DFT results

Task: estimate the optB88-vdW result for LiHSe in Cc (+0.8% uniaxial strain along [001]).
Answer: energy relative to the unstrained cell 0.085 meV/atom and uniaxial stress, positive in tension 0.203 GPa

Q: What does PBEsol give for tetragonal CdZn2STe2 in I-4m2, #119 (+3% uniaxial strain along [001], other dimensions held)?
A: The energy relative to the unstrained cell is 5.171 meV/atom and the uniaxial stress, positive in tension is 2.050 GPa.

Task: estimate the PBEsol result for triclinic ZnGa2SeSTe2 in P1, #1 (-2% biaxial strain in the (100) plane).
Answer: energy relative to the unstrained cell 4.906 meV/atom and mean in-plane stress, positive in tension -1.552 GPa

Task: estimate the SG4 result for SnGeO4 in I-4m2 (-1.6% biaxial strain in the (001) plane).
Answer: energy relative to the unstrained cell 5.019 meV/atom and mean in-plane stress, positive in tension -3.938 GPa

Task: estimate the r²SCAN result for cubic cadmium oxide (CdO) in Fm-3m, #225 (-1.6% biaxial strain in the (001) plane).
Answer: energy relative to the unstrained cell 4.939 meV/atom, mean in-plane stress, positive in tension -3.959 GPa and density of states within about 0.2 eV of the Fermi level 0.038 states/eV per atom

Q: What does MACE-MPA-0+D3(BJ) (machine-learned potential) give for Cd2Zn3S3Se2 in Imm2 (+2% biaxial strain in the (010) plane)?
A: The energy relative to the unstrained cell is 6.199 meV/atom and the mean in-plane stress, positive in tension is 2.143 GPa.

Q: What does r²SCAN give for orthorhombic LiSi2P3 in Imm2, #44 (+2.25% shear strain between [001] and [100])?
A: The energy relative to the unstrained cell is 1.408 meV/atom and the shear stress is 1.051 GPa.

Q: What does PBEsol give for rhombohedral Ga5N3As2 in R3m, #160 (-1% biaxial strain in the (10-10) plane)?
A: The energy relative to the unstrained cell is 1.981 meV/atom and the mean in-plane stress, positive in tension is -2.219 GPa.

Q: What does r2SCAN+SOC give for orthorhombic KZrF5 in Immm, #71 (-0.5% biaxial strain in the (001) plane)?
A: The energy relative to the unstrained cell is 0.357 meV/atom and the mean in-plane stress, positive in tension is -0.573 GPa.

Q: What does r²SCAN give for rhombohedral Pb2CdSnTe4 in R3m, #160 (+1% uniaxial strain along [0001])?
A: The energy relative to the unstrained cell is 0.409 meV/atom and the uniaxial stress, positive in tension is 0.423 GPa.

Q: What does PBEsol give for rhombohedral CaZn3SeTe3 in R3m, #160 (-1.6% biaxial strain in the (0001) plane)?
A: The energy relative to the unstrained cell is 4.010 meV/atom and the mean in-plane stress, positive in tension is -1.389 GPa.

Q: What does GFN1-xTB (tight binding) give for 3R-tungsten diselenide (+1% biaxial strain in the (0001) plane, other dimensions held) (remark: doubtful: it relaxed to a cell whose proportions differ from the given one's by over 8%)?
A: The energy relative to the unstrained cell is 2.387 meV/atom and the mean in-plane stress, positive in tension is 2.009 GPa.